DFT results

* the reaction AlBrI* → AlBr* + I* on Al-terminated Al3Ta(110): harmonic transition-state theory on RPBE//rev-vdW-DF2 (remark: the surface itself rearranges) log10 of the reverse rate coefficient in s⁻¹ per surface site at 300 °C, for unit coverages of the reacting species 11.5
* the reaction SiH4* → SiH3* + H* on Ru(0001) precovered with 1.9 acac per nm², 1.59 nm² cell, acac: acetylacetonate: harmonic transition-state theory on rev-vdW-DF2 (remark: this method missed its lab check on clean surfaces' barriers; a bond is so stretched that an adsorbate may be little more than its pieces; may be too fast, as any rise to the separated fragments isn't counted) log10 of the reverse rate coefficient in s⁻¹ per surface site at 300 °C, for unit coverages of the reacting species 9.3
* bond cleavage in adsorbed SiIN(C(CH3)(NCH(CH3)2))(CH(CH3)2) yielding the adsorbates SiN(C(CH3)(NCH(CH3)2))(CH(CH3)2) and I on NiSi(111) with mixed Ni/Si termination: harmonic transition-state theory on r²SCAN+rVV10//rev-vdW-DF2 (remark: the same calculation in rev-vdW-DF2 missed its lab check on barriers; the saddle has no imaginary mode on a rigid slab) log10 of the reverse rate coefficient in s⁻¹ per surface site at 300 °C, for unit coverages of the reacting species 1.3
* SiH2I* -> SiH2* + I* on δ-Ni2Si(100) with Ni termination, in the b < a < c setting: harmonic transition-state theory on rev-vdW-DF2 (remark: this method missed its lab check on barriers) log10 of the reverse rate coefficient in s⁻¹ per surface site at 300 °C, for unit coverages of the reacting species 7.2
* reaction Mo(N(CH3)2)(NH)* → Mo(HN(CH3)2)N* on Mo/N-terminated β-Mo2N(001): harmonic transition-state theory on rev-vdW-DF2 (remark: this method missed its lab check on barriers; the program warned about an electronic state) log10 of the reverse rate constant in s⁻¹ at 300 °C 1.9
* the reaction Co(CH3C(CH2)CH3)Cl* → CoCl* + CH3C(CH2)CH3* on Al/Co-terminated CoAl(110): harmonic transition-state theory on r²SCAN+rVV10//rev-vdW-DF2 (remark: the same calculation in rev-vdW-DF2 missed its lab check on barriers; the energy of spin polarization is rev-vdW-DF2's; the program warned about an electronic state; the saddle has no imaginary mode on a rigid slab; may be too high, as its change with spin is borrowed; the slab's lower magnetic state isn't used) log10 of the reverse rate coefficient in s⁻¹ per surface site at 300 °C, for unit coverages of the reacting species 4.2
* the reaction Ti(N(CH3)2)3(Cp)* → Ti(N(CH3)2)2(Cp)* + N(CH3)2* on Al-terminated Al3Ti(110): harmonic transition-state theory on RPBE//rev-vdW-DF2 log10 of the reverse rate coefficient in s⁻¹ per surface site at 300 °C, for unit coverages of the reacting species -3.8, log10 of the reactive uptake coefficient per gas-surface collision at T = 300 °C -22.2
* SiH(CH3)3* → Si(CH3)3* + H* on W(110): harmonic transition-state theory on r²SCAN+rVV10//rev-vdW-DF2 (remark: the same calculation in rev-vdW-DF2 missed its lab check on barriers; it probably has a faster way to split; no saddle was found on the path; a reactant or product has no intact minimum) log10 of the reverse rate coefficient in s⁻¹ per surface site at 300 °C, for unit coverages of the reacting species 3.0